Computed values

ScLa₂ (space group R32), Ca dopant on a La site (next to 6 La and 6 Sc), 1 out of 16 by SevenNet-l3i5 (machine-learned potential) → energy of substitution 0.3 eV
La2Rh4AgAs3 (space group C222), Cu substituting for Rh (site 2 of 3), 1 in 12 by r²SCAN → energy of substitution 1.2 eV
YHfPt6 (space group P4/mmm), neutral Y vacancy, 32-atom cell, from the pure elements by PET-OMat-S (machine-learned potential) → formation energy E_f 5.0 eV
Pb₂RhSc₃Y₃ (space group P6̄2m) by GGA-PBEsol (remark: doubtful: the average over energy may be far from the value at the Fermi level itself, and can even change the other way) → density of states N(E) averaged over approximately E_F ± 0.4 eV 1.138 states/eV per atom
Zn₅Mg₂O₇ (space group Imm2), Cu dopant on a Zn site (site 1 of 3), 1 out of 10 by r²SCAN → length of lattice vector a 3.203 angstrom, unit cell dimension b 22.32 angstrom, lattice parameter c 4.609 angstrom, mean dopant–neighbour distance over the 4 closest atoms 1.969 angstrom, volumetric strain based on volume per atom -0.393 %
AuNiPdTi (space group I4̄m2), (100) slab, film thickness 9.6 Å by r²SCAN → electron work function 4.5 eV
Al₃In₄P₆As (space group R3m), Ge dopant on an In site (site 1 of 4), 1 out of 12 by SevenNet-l3i5 (machine-learned potential) → energy of substitution 0.4 eV
Pd₄Sr₂PAs₃ (space group P4̄m2), neutral As vacancy defect (4-fold site), simulation box of 40 atoms by r2SCAN+SOC → density of states N(E) averaged over approximately E_F ± 0.4 eV 0.496 states/eV per atom